When an O atom (bonded to 2 In and 1 Zn; 3.06 Å from the defect) at interstitial H (charge -1; as H on metal; nearest metals Zn at 1.8 Å, In at 2.0 Å, In at 2.4 Å, Ga at 2.7 Å and Ga at 2.7 Å) in amorphous InGaZnO4 quenched at 3 K/ps is calculated with LAK on r²SCAN geometries (remark: such values missed their lab check; a learned potential made the glass; usually not the lowest form at this charge), the ¹⁷O C_Q is 5.19 MHz.